We ran EAM (force field) on CoPd2Ni (Pmmm) and found that its B0 is 174 GPa.